[HSE06] orthorhombic Au₃Mg₂SnSr₃ (space group #38), (010) slab, 20.2 Å slab: electron work function = 2.8 eV
[HSE06] tetragonal Au₃GaMg₄ (space group #123), (110) slab, 9.3 Å slab (remark: doubtful): density of electronic states g(E) within roughly 0.2 eV on either side of the Fermi level = 0.268 states/eV per atom
[PBEsol] cubic Cd₃Zr (space group #221): E_f = -0.1 eV/atom
[rVV10] SnSb4Te7 (space group P-3m1), Pb substituting for Sb (site 1 of 2), 1 in 12 (remark: doubtful): energy of substitution = -0.4 eV
[PBEsol] monoclinic Cl₃RbSn (space group #11), (001) slab, 7.8 Å slab: electron affinity (EA) = 2.1 eV
[r²SCAN+rVV10+SOC] tetragonal Au₃Hf₂Pd (space group #99), (110) slab, 9.9 Å slab (remark: doubtful: it includes the strain energy of another functional's geometry): γ_surf = 1.8 J m-2
[HSE12] orthorhombic BPd₃ (space group #62), Pd-site Au (Au_Pd) (14-fold site), 1/24 substitution: density of electronic states g(E) within roughly 0.4 eV on either side of the Fermi level = 0.256 states/eV per atom
[PBEsol] tetragonal NbPt₂Ru (space group #123), Ru-site Ir (Ir_Ru), 1/8 substitution: density of electronic states g(E) within roughly 0.4 eV on either side of the Fermi level = 0.577 states/eV per atom
[BEEF-vdW] orthorhombic AuBiCs₂ (space group #63), neutral Cs vacancy defect (Vac_Cs), 32-atom supercell (remark: doubtful: the moment doesn't fit the electron count, so bands are partly filled on this k-mesh): cell spin magnetic moment = 0.880 Bohr magnetons, largest on-site spin moment = 0.063 Bohr magnetons
[PBEsol] tetragonal As₂GaNi₇ (space group #139), As-site Si (Si_As), 1/10 substitution: density of electronic states g(E) within roughly 0.4 eV on either side of the Fermi level = 0.578 states/eV per atom
[r2SCAN] hexagonal GeNTi₂ (space group #194): unit-cell parameter a = 3.024 Å, lattice parameter c = 12.88 Å
[PBEsol] orthorhombic BaOS₂ (space group #41) (remark: doubtful: the cell and its end members may not have kept one structure): formation energy referenced to the Aea2 phases of BaO₃ and BaS₃ = 119.0 meV/atom